Calculated properties

LaNiIn4 [Cmcm, #63] by r2SCAN meta-GGA => formation enthalpy -0.49 eV atom⁻¹
LiCuIn4 [I422, #97], (1 1 0)-oriented surface by r2SCAN meta-GGA => adsorption energy of the undissociated CO2 molecule with the r²SCAN meta-GGA -0.71 eV
VFeAs2 [Pmc21, #26] by r2SCAN meta-GGA => lowest E_f (antisite pair) 0.32 eV
Nb3Mo3AlSn [R3] by r2SCAN meta-GGA (remark: 39% if the elements aren't told apart) => fraction of the Wulff shape covered by the predominant {hkl} family 17 %
Sr4Pd3Ge [Pmm2, #25], (0 0 1)-oriented surface by RPA, on RPBE's structures => RPA adsorption energy of H -0.47 eV, CO adsorption energy (RPA) -1.05 eV, RPA adsorption energy of H relative to that of CO 0.58 eV
Sr4Zn3Ge [Pmm2], (001) surface by the study of adsorption in HSE06 (starting from r2SCAN's structures) => H adsorption energy (HSE06) -0.57 eV, N adsorption energy (HSE06) -0.70 eV, difference in adsorption energies (H minus N) at the HSE06 level 0.14 eV
CdSiSb2 [I-42d, #122] by HSEsol => calculated smallest direct band-gap energy Eg,dir 1.02 eV, volumetric mass density 5.44 g cm⁻³, ΔE vs. competing phases 61 meV/atom
CaIr2P2 [P3221, #154], temperature: 300 by Boltzmann equation in PET-MAD, on a structure that the potential relaxed and DFT didn't => Tr(κL)/3 at 300 K (BTE, ML interatomic potential) 1.18 W/mK, highest principal lattice thermal conductivity at 300 K from the Peierls–Boltzmann equation with a machine-learned force field 2.10 W/mK, min. principal κL (300 K, BTE, MLIP) 0.73 W/mK, κL,max/κL,min at 300 K (MLIP, BTE) 2.88, κL,avg (300 K, isotopically pure, BTE, MLIP) 1.20 W/mK, mode-averaged relative phonon linewidth ⟨Γ/ω⟩ (MLFF + BTE, 300 K) 2.12 %
ordered CdTe0.2Se0.8 [I-4, #82] by r2SCAN+rVV10 => volume 29.5 Å³ per atom
Sc5Ge2Te2 [Cmce, #64], (1 0 0)-oriented surface by r2SCAN+rVV10 => vacuum work function 3.79 eV
ordered Hf0.5Zr2.5Si2 [P4/m, #83], (2 1 1)-oriented surface by r2SCAN meta-GGA => surface energy γ 2.00 J/m²
CoTi7(CO3)16 [P-1, #2] by HSE06 hybrid DFT => calculated band-gap energy 0.97 eV
HfCuGe [I4/mmm, #139] by DFT (PBEsol) => incompressibility 152 GPa
Pd5Se4 [P21/c, #14], (1 0 -2)-oriented surface by r2SCAN meta-GGA => vacuum work function 5.36 eV
defect chalcopyrite ZnGa2Se4 by r2SCAN+rVV10 => volumetric mass density 5.20 g cm⁻³, ΔE vs. competing phases -28 meV/atom, cohesive energy Ec 3.40 eV atom⁻¹ [expt.: density 5.21 g/cm³ (defect chalcopyrite, structure assignment uncertain)]
YZrO3 [C2, #5] by r2SCAN meta-GGA => magnetic moment 0.00 Bohr magnetons per atom
TaZn2Al [P4/mmm, #123], (1 1 1)-oriented surface by r2SCAN meta-GGA => adsorption energy of the undissociated CH4 molecule with the r²SCAN meta-GGA -0.12 eV
Ca2Pt7AlP3 [I-4m2], (116) surface by the study of adsorption in HSE06+D4 (starting from r2SCAN's structures) => adsorption energy E_ads of CO calculated using HSE06 with the D4 dispersion correction -1.88 eV
MnZr15O32 [P1, #1] by PBE0 (remark: the magnetic order is undecided) => largest site-resolved magnetic moment 2.67 μ_B, volume magnetization μ0M 0.07 T
cubic perovskite ScRh3B by r2SCAN meta-GGA => volumetric mass density 8.83 g cm⁻³, ΔE vs. competing phases -30 meV/atom, cohesive energy Ec 6.09 eV atom⁻¹, D(EF) 0.62 per eV per atom
PbHfS3 [Pnma, #62] by r2SCAN+rVV10 => formation enthalpy -1.37 eV atom⁻¹
Ti2SnO5 [P21/m, #11], (0 0 1)-oriented surface by r2SCAN meta-GGA => surface energy γ 0.34 J/m²
Sr4Ga3Ge [Pmm2, #25] by r2SCAN+rVV10 => volumetric mass density 4.36 g cm⁻³, ΔE vs. competing phases 41 meV/atom, cohesive energy Ec 3.18 eV atom⁻¹, D(EF) 0.70 per eV per atom
Cu3InTe4 [P-4m2] by r2SCAN+rVV10 => formation enthalpy -0.17 eV atom⁻¹